amorphous SiO2 surface bearing 4.1 OH groups per nm², reaction O-H* + SiCl4 → O-SiCl3* + HCl, supercell area of 1.45 nm²
functional: r2SCAN+rVV10
remark: one patch of a glass that a learned potential made; the slab has a lower form
final-state (FS) bond length of the new Si–O bond: 1.63 Å
final-state (FS) bond length of the new H–O bond: 0.97 Å

(100) silicon with a 2×1 dimer reconstruction and every dimer atom singly H-terminated, etch step (*Si)2(*SiH)Si(OH) + H2O(g) + NH3(g) → (*Si)(*SiH)Si(OH)2 + *SiH + NH3(g) (H2O breaking the Si-Si back bond, with NH3 as the proton's relay), in-plane cell area of 1.18 nm²
functional: r2SCAN+rVV10
equilibrium length of the product's new Si-O bond: 1.65 Å
equilibrium length of the product's new Si-H bond: 1.49 Å